Relaxed structures from a DFT study of W at the Σ9 (114)[1-10] symmetric tilt grain boundary in fcc Ir

They can include metastable forms and reference structures, such as a clean host or a free molecule. Learned potentials proposed many of the starting structures, and made any amorphous part.

A slab (Ir199W), relaxed in r2SCAN with the first 36 atoms held:
200
Lattice="10.8752 0 0 5.4376 11.5349 0 0 0 35.73" pbc="T T F"
Ir 2.04 4.224 15.573
Ir 4.759 4.224 15.573
Ir 7.477 4.224 15.573
Ir 10.196 4.224 15.573
Ir 6.118 8.422 16.151
Ir 8.837 8.422 16.151
Ir 11.555 8.422 16.151
Ir 14.274 8.422 16.151
Ir 2.04 1.862 16.715
Ir 4.759 1.862 16.715
Ir 7.477 1.862 16.715
Ir 10.196 1.862 16.715
Ir 4.759 6.303 17.214
Ir 7.477 6.303 17.214
Ir 10.196 6.303 17.214
Ir 12.915 6.303 17.214
Ir 4.759 9.906 17.844
Ir 7.477 9.906 17.844
Ir 10.196 9.906 17.844
Ir 12.915 9.906 17.844
Ir 3.399 4.138 17.882
Ir 6.118 4.138 17.882
Ir 8.837 4.138 17.882
Ir 11.555 4.138 17.882
Ir 0.68 0.536 18.513
Ir 3.399 0.536 18.513
Ir 6.118 0.536 18.513
Ir 8.837 0.536 18.513
Ir 6.118 7.629 19.012
Ir 8.837 7.629 19.012
Ir 11.555 7.629 19.012
Ir 14.274 7.629 19.012
Ir 2.04 2.655 19.575
Ir 4.759 2.655 19.575
Ir 7.477 2.655 19.575
Ir 10.196 2.655 19.575
Ir 3.401 1.842 6.499
Ir 6.119 1.842 6.499
Ir 8.838 1.842 6.499
Ir 11.556 1.842 6.499
Ir 7.479 11.047 7.015
Ir 10.198 11.046 7.015
Ir 12.917 11.047 7.015
Ir 15.635 11.046 7.015
Ir 2.041 4.01 7.607
Ir 4.76 4.011 7.607
Ir 7.478 4.01 7.607
Ir 10.197 4.011 7.607
Ir 6.119 8.862 7.997
Ir 8.838 8.862 7.997
Ir 11.556 8.861 7.997
Ir 14.275 8.862 7.997
Ir 2.04 1.547 8.662
Ir 4.759 1.547 8.662
Ir 7.478 1.547 8.662
Ir 10.196 1.547 8.662
Ir 3.401 6.059 8.78
Ir 6.12 6.059 8.78
Ir 8.838 6.059 8.78
Ir 11.557 6.059 8.78
Ir 7.478 10.556 9.517
Ir 10.197 10.555 9.517
Ir 12.916 10.555 9.517
Ir 15.635 10.555 9.517
Ir 3.399 3.507 9.858
Ir 6.118 3.507 9.858
Ir 8.837 3.507 9.858
Ir 11.556 3.507 9.858
Ir 4.758 7.958 10.162
Ir 7.477 7.958 10.162
Ir 10.196 7.958 10.162
Ir 12.915 7.958 10.163
Ir 0.681 0.902 10.874
Ir 3.4 0.902 10.874
Ir 6.118 0.902 10.874
Ir 8.838 0.902 10.874
Ir 4.758 5.462 11.094
Ir 7.477 5.462 11.094
Ir 10.196 5.462 11.094
Ir 12.915 5.462 11.094
Ir 6.118 9.915 11.723
Ir 8.837 9.915 11.722
Ir 11.556 9.915 11.722
Ir 14.275 9.915 11.723
Ir 2.04 2.855 12.108
Ir 4.759 2.855 12.108
Ir 7.478 2.855 12.108
Ir 10.197 2.855 12.108
Ir 6.118 7.391 12.468
Ir 8.837 7.39 12.468
Ir 11.556 7.39 12.469
Ir 14.275 7.39 12.468
Ir 2.04 0.29 13.167
Ir 4.759 0.29 13.166
Ir 7.478 0.29 13.168
Ir 10.197 0.29 13.166
Ir 3.399 4.8 13.339
Ir 6.118 4.801 13.339
Ir 8.837 4.801 13.339
Ir 11.555 4.8 13.339
Ir 4.759 9.324 14.005
Ir 7.478 9.324 14.005
Ir 10.197 9.324 14.005
Ir 12.915 9.324 14.005
Ir 3.399 2.228 14.401
Ir 6.118 2.228 14.401
Ir 8.837 2.228 14.401
Ir 11.556 2.228 14.401
Ir 4.759 6.699 14.641
Ir 7.477 6.699 14.641
Ir 10.196 6.699 14.641
Ir 12.915 6.699 14.642
Ir 6.117 11.208 15.567
Ir 8.837 11.208 15.567
Ir 11.555 11.21 15.565
Ir 14.274 11.21 15.566
Ir 11.557 9.989 20.149
Ir 14.272 9.989 20.15
Ir 4.757 5.44 20.158
Ir 7.476 5.441 20.158
Ir 10.196 5.439 20.158
Ir 12.914 5.436 20.156
Ir 6.12 9.987 20.155
Ir 8.834 9.987 20.155
Ir 0.683 0.927 21.09
Ir 3.397 0.927 21.09
Ir 6.118 0.931 21.087
Ir 8.837 0.932 21.086
Ir 4.761 7.993 21.327
Ir 7.478 7.994 21.335
Ir 10.194 7.993 21.327
Ir 12.915 7.991 21.325
Ir 3.399 3.55 21.726
Ir 11.557 3.55 21.726
Ir 6.12 3.555 21.716
Ir 8.836 3.555 21.716
Ir 7.477 10.57 22.396
Ir 10.208 10.553 22.361
Ir 12.915 10.562 22.383
Ir 15.621 10.553 22.361
Ir 3.4 6.056 22.556
Ir 6.118 6.056 22.559
Ir 8.838 6.056 22.558
Ir 11.557 6.056 22.557
Ir 2.04 1.63 23.26
Ir 4.755 1.619 23.262
Ir 7.478 1.618 23.262
Ir 10.201 1.619 23.262
Ir 6.121 8.629 23.63
Ir 8.835 8.629 23.63
Ir 11.554 8.623 23.622
Ir 14.277 8.623 23.621
Ir 2.04 4.148 24.008
Ir 7.478 4.137 24.001
Ir 4.767 4.161 23.988
Ir 10.188 4.161 23.988
Ir 11.552 11.222 24.621
Ir 14.278 11.222 24.621
Ir 6.133 11.241 24.668
Ir 8.822 11.24 24.667
Ir 7.478 6.649 24.843
Ir 4.761 6.672 24.856
Ir 10.196 6.672 24.856
Ir 12.916 6.667 24.854
Ir 3.393 2.183 25.589
Ir 6.115 2.183 25.563
Ir 8.84 2.183 25.562
Ir 11.562 2.183 25.589
Ir 4.758 9.272 25.879
Ir 7.478 9.293 25.896
Ir 10.198 9.272 25.88
Ir 12.916 9.279 25.872
Ir 3.403 4.787 26.206
Ir 6.119 4.777 26.203
Ir 8.838 4.777 26.204
Ir 11.555 4.787 26.206
W 2.041 0.271 26.921
Ir 4.746 0.28 26.954
Ir 7.479 0.289 26.961
Ir 10.212 0.28 26.954
Ir 6.123 7.3 27.063
Ir 8.833 7.3 27.063
Ir 11.554 7.319 27.072
Ir 14.278 7.319 27.071
Ir 2.041 3.105 27.735
Ir 4.755 3.093 27.734
Ir 7.478 3.072 27.722
Ir 10.202 3.093 27.734
Ir 6.112 9.773 28.132
Ir 8.845 9.773 28.132
Ir 11.557 9.78 28.124
Ir 14.276 9.779 28.124
Ir 3.405 5.278 28.718
Ir 6.126 5.264 28.704
Ir 8.833 5.265 28.704
Ir 11.553 5.277 28.718
Ir 4.759 7.561 29.239
Ir 7.478 7.632 29.229
Ir 10.199 7.561 29.239
Ir 12.916 7.589 29.233

A slab (Ir199W), relaxed in r2SCAN with the first 36 atoms held:
200
Lattice="10.8752 0 0 5.4376 11.5349 0 0 0 35.73" pbc="T T F"
Ir 2.04 4.224 15.573
Ir 4.759 4.224 15.573
Ir 7.477 4.224 15.573
Ir 10.196 4.224 15.573
Ir 6.118 8.422 16.151
Ir 8.837 8.422 16.151
Ir 11.555 8.422 16.151
Ir 14.274 8.422 16.151
Ir 2.04 1.862 16.715
Ir 4.759 1.862 16.715
Ir 7.477 1.862 16.715
Ir 10.196 1.862 16.715
Ir 4.759 6.303 17.214
Ir 7.477 6.303 17.214
Ir 10.196 6.303 17.214
Ir 12.915 6.303 17.214
Ir 4.759 9.906 17.844
Ir 7.477 9.906 17.844
Ir 10.196 9.906 17.844
Ir 12.915 9.906 17.844
Ir 3.399 4.138 17.882
Ir 6.118 4.138 17.882
Ir 8.837 4.138 17.882
Ir 11.555 4.138 17.882
Ir 0.68 0.536 18.513
Ir 3.399 0.536 18.513
Ir 6.118 0.536 18.513
Ir 8.837 0.536 18.513
Ir 6.118 7.629 19.012
Ir 8.837 7.629 19.012
Ir 11.555 7.629 19.012
Ir 14.274 7.629 19.012
Ir 2.04 2.655 19.575
Ir 4.759 2.655 19.575
Ir 7.477 2.655 19.575
Ir 10.196 2.655 19.575
Ir 3.4 1.843 6.5
Ir 6.119 1.843 6.499
Ir 8.838 1.843 6.5
Ir 11.557 1.843 6.5
Ir 7.479 11.047 7.016
Ir 10.198 11.047 7.016
Ir 12.917 11.047 7.016
Ir 15.635 11.047 7.016
Ir 2.041 4.011 7.608
Ir 4.76 4.011 7.608
Ir 7.479 4.011 7.608
Ir 10.197 4.011 7.608
Ir 6.119 8.862 7.997
Ir 8.838 8.862 7.998
Ir 11.556 8.862 7.997
Ir 14.275 8.862 7.998
Ir 2.04 1.548 8.663
Ir 4.759 1.548 8.663
Ir 7.478 1.548 8.663
Ir 10.197 1.548 8.663
Ir 3.401 6.06 8.781
Ir 6.12 6.06 8.78
Ir 8.839 6.06 8.78
Ir 11.557 6.06 8.78
Ir 7.478 10.556 9.517
Ir 10.197 10.556 9.517
Ir 12.916 10.556 9.517
Ir 15.635 10.556 9.517
Ir 3.4 3.508 9.859
Ir 6.118 3.507 9.859
Ir 8.837 3.508 9.859
Ir 11.556 3.507 9.859
Ir 4.758 7.959 10.163
Ir 7.477 7.959 10.163
Ir 10.196 7.959 10.163
Ir 12.915 7.959 10.163
Ir 0.681 0.903 10.875
Ir 3.4 0.903 10.874
Ir 6.119 0.903 10.874
Ir 8.837 0.903 10.874
Ir 4.758 5.462 11.095
Ir 7.477 5.462 11.095
Ir 10.196 5.462 11.095
Ir 12.915 5.462 11.095
Ir 6.118 9.915 11.723
Ir 8.837 9.915 11.723
Ir 11.556 9.915 11.723
Ir 14.275 9.915 11.723
Ir 2.04 2.856 12.109
Ir 4.759 2.856 12.109
Ir 7.478 2.856 12.109
Ir 10.197 2.856 12.109
Ir 6.118 7.391 12.469
Ir 8.837 7.391 12.469
Ir 11.556 7.391 12.469
Ir 14.275 7.391 12.469
Ir 2.041 0.29 13.168
Ir 4.759 0.29 13.168
Ir 7.478 0.29 13.168
Ir 10.197 0.29 13.168
Ir 3.399 4.801 13.339
Ir 6.118 4.801 13.339
Ir 8.837 4.801 13.339
Ir 11.555 4.801 13.339
Ir 4.759 9.324 14.005
Ir 7.478 9.324 14.005
Ir 10.197 9.323 14.005
Ir 12.915 9.324 14.005
Ir 3.399 2.228 14.402
Ir 6.118 2.228 14.401
Ir 8.837 2.228 14.402
Ir 11.556 2.228 14.401
Ir 4.759 6.699 14.642
Ir 7.478 6.699 14.642
Ir 10.196 6.699 14.642
Ir 12.915 6.699 14.642
Ir 6.117 11.207 15.568
Ir 8.836 11.207 15.567
Ir 11.555 11.208 15.569
Ir 14.274 11.207 15.566
Ir 4.757 5.436 20.154
Ir 7.478 5.437 20.156
Ir 10.197 5.441 20.16
Ir 12.913 5.441 20.161
Ir 6.118 9.989 20.154
Ir 8.836 9.989 20.154
Ir 11.555 9.986 20.154
Ir 14.274 9.989 20.154
Ir 0.68 0.929 21.081
Ir 3.4 0.929 21.085
Ir 6.118 0.929 21.084
Ir 8.836 0.929 21.085
Ir 4.76 7.994 21.323
Ir 7.476 7.994 21.323
Ir 10.199 7.994 21.328
Ir 12.913 7.994 21.328
Ir 3.4 3.555 21.717
Ir 6.119 3.555 21.722
Ir 8.837 3.554 21.717
Ir 11.556 3.56 21.719
Ir 7.476 10.569 22.39
Ir 10.198 10.567 22.393
Ir 12.913 10.568 22.393
Ir 15.635 10.569 22.39
Ir 3.397 6.056 22.559
Ir 6.119 6.052 22.563
Ir 8.84 6.056 22.56
Ir 11.556 6.058 22.57
Ir 2.039 1.624 23.252
Ir 4.758 1.623 23.259
Ir 7.48 1.623 23.259
Ir 10.198 1.624 23.252
Ir 6.119 8.62 23.614
Ir 8.825 8.608 23.59
Ir 11.556 8.628 23.628
Ir 14.288 8.608 23.591
Ir 2.047 4.149 24
Ir 7.478 4.15 24.001
Ir 10.19 4.149 24
Ir 4.759 4.15 24.001
Ir 6.119 11.235 24.645
Ir 8.836 11.229 24.63
Ir 11.556 11.237 24.636
Ir 14.276 11.229 24.63
Ir 4.755 6.678 24.858
Ir 7.484 6.678 24.858
Ir 10.205 6.674 24.864
Ir 12.909 6.674 24.863
Ir 3.39 2.206 25.545
Ir 8.847 2.207 25.545
Ir 6.119 2.192 25.578
Ir 11.556 2.174 25.567
Ir 4.755 9.271 25.855
Ir 7.482 9.271 25.855
Ir 10.207 9.305 25.91
Ir 12.906 9.306 25.911
Ir 11.557 4.74 26.193
Ir 3.398 4.794 26.204
Ir 6.12 4.792 26.205
Ir 8.841 4.794 26.204
Ir 2.054 0.281 26.95
Ir 10.186 0.281 26.95
Ir 4.783 0.303 26.955
Ir 7.457 0.304 26.953
Ir 6.119 7.324 27.069
Ir 8.846 7.321 27.073
Ir 11.556 7.33 27.083
Ir 14.267 7.321 27.073
Ir 2.044 3.092 27.724
Ir 4.755 3.111 27.734
Ir 7.484 3.111 27.735
Ir 10.194 3.092 27.724
W 11.557 9.706 28.113
Ir 6.119 9.779 28.125
Ir 8.838 9.776 28.142
Ir 14.277 9.776 28.142
Ir 3.406 5.275 28.703
Ir 6.121 5.281 28.708
Ir 8.835 5.275 28.702
Ir 11.558 5.311 28.7
Ir 4.765 7.626 29.236
Ir 7.474 7.627 29.236
Ir 10.206 7.655 29.259
Ir 12.907 7.657 29.258
